Calculated properties

Boltzmann equation in r²SCAN+U gives tetragonal barium iron oxide (Ba3Fe2O6) (I4/mmm) (remark: without scattering by spins) a ratio of the lattice thermal conductivity in r2SCAN+U at 300 K in the best direction to that in the worst of 1.45, a lattice thermal conductivity in r2SCAN+U at 300 K in the worst direction of 3.92 W/(m K) and a mean lattice thermal conductivity at 300 K by the Boltzmann equation in r2SCAN+U of 5.10 W/(m K). Boltzmann equation in r²SCAN+U predicts that PbMn2O6 (P-31m) (remark: without scattering by spins) has a ratio of the lattice thermal conductivity in r2SCAN+U at 300 K in the best direction to that in the worst of 1.12, a lattice thermal conductivity in r2SCAN+U at 300 K in the worst direction of 17.02 W/(m K) and a mean lattice thermal conductivity at 300 K by the Boltzmann equation in r2SCAN+U of 18.44 W/(m K). Boltzmann equation in r²SCAN+U gives monoclinic CrP2O7 (P21) (remark: without scattering by spins) a ratio of the lattice thermal conductivity in r2SCAN+U at 300 K in the best direction to that in the worst of 1.96, a lattice thermal conductivity in r2SCAN+U at 300 K in the worst direction of 3.06 W/(m K) and a mean lattice thermal conductivity at 300 K by the Boltzmann equation in r2SCAN+U of 4.09 W/(m K). Boltzmann equation in r²SCAN+U predicts that triclinic CaNiP2O7 (P-1) (remark: without scattering by spins) has a ratio of the lattice thermal conductivity in r2SCAN+U at 300 K in the best direction to that in the worst of 1.52, a lattice thermal conductivity in r2SCAN+U at 300 K in the worst direction of 1.71 W/(m K) and a mean lattice thermal conductivity at 300 K by the Boltzmann equation in r2SCAN+U of 2.17 W/(m K). Boltzmann equation in r²SCAN+U predicts that LiNi3AlO5 (C2/m) (remark: without scattering by spins) has a ratio of the lattice thermal conductivity in r2SCAN+U at 300 K in the best direction to that in the worst of 1.48, a lattice thermal conductivity in r2SCAN+U at 300 K in the worst direction of 8.96 W/(m K) and a mean lattice thermal conductivity at 300 K by the Boltzmann equation in r2SCAN+U of 11.14 W/(m K). Boltzmann equation in r²SCAN+U predicts that triclinic iron oxide (Fe14O15) (P-1) (remark: without scattering by spins) has a ratio of the lattice thermal conductivity in r2SCAN+U at 300 K in the best direction to that in the worst of 1.13, a lattice thermal conductivity in r2SCAN+U at 300 K in the worst direction of 5.37 W/(m K) and a mean lattice thermal conductivity at 300 K by the Boltzmann equation in r2SCAN+U of 5.69 W/(m K). Boltzmann equation in r²SCAN+U gives monoclinic cobalt dioxide (C2/m) (remark: without scattering by spins) a ratio of the lattice thermal conductivity in r2SCAN+U at 300 K in the best direction to that in the worst of 4.48, a lattice thermal conductivity in r2SCAN+U at 300 K in the worst direction of 26.13 W/(m K) and a mean lattice thermal conductivity at 300 K by the Boltzmann equation in r2SCAN+U of 58.44 W/(m K). Boltzmann equation in r²SCAN+U gives triclinic copper magnesium vanadium oxide (Cu3MgV4O14) (P1) (remark: without scattering by spins) a ratio of the lattice thermal conductivity in r2SCAN+U at 300 K in the best direction to that in the worst of 1.83, a lattice thermal conductivity in r2SCAN+U at 300 K in the worst direction of 1.02 W/(m K) and a mean lattice thermal conductivity at 300 K by the Boltzmann equation in r2SCAN+U of 1.55 W/(m K). Boltzmann equation in r²SCAN+U gives triclinic copper vanadium oxide (Cu7V6O19) (P-1) (remark: without scattering by spins) a ratio of the lattice thermal conductivity in r2SCAN+U at 300 K in the best direction to that in the worst of 1.42, a lattice thermal conductivity in r2SCAN+U at 300 K in the worst direction of 1.78 W/(m K) and a mean lattice thermal conductivity at 300 K by the Boltzmann equation in r2SCAN+U of 2.08 W/(m K). Boltzmann equation in r²SCAN+U predicts that triclinic BaCuO2(O2) (P-1) (remark: without scattering by spins) has a ratio of the lattice thermal conductivity in r2SCAN+U at 300 K in the best direction to that in the worst of 1.53, a lattice thermal conductivity in r2SCAN+U at 300 K in the worst direction of 2.14 W/(m K) and a mean lattice thermal conductivity at 300 K by the Boltzmann equation in r2SCAN+U of 2.65 W/(m K). Boltzmann equation in r²SCAN+U gives calcite-type vanadium borate (remark: without scattering by spins) a ratio of the lattice thermal conductivity in r2SCAN+U at 300 K in the best direction to that in the worst of 1.04, a lattice thermal conductivity in r2SCAN+U at 300 K in the worst direction of 31.18 W/(m K) and a mean lattice thermal conductivity at 300 K by the Boltzmann equation in r2SCAN+U of 32.11 W/(m K). Boltzmann equation in r²SCAN+U predicts that monoclinic Mn3OF5 (C2/m) (remark: without scattering by spins) has a ratio of the lattice thermal conductivity in r2SCAN+U at 300 K in the best direction to that in the worst of 1.48, a lattice thermal conductivity in r2SCAN+U at 300 K in the worst direction of 4.12 W/(m K) and a mean lattice thermal conductivity at 300 K by the Boltzmann equation in r2SCAN+U of 4.90 W/(m K).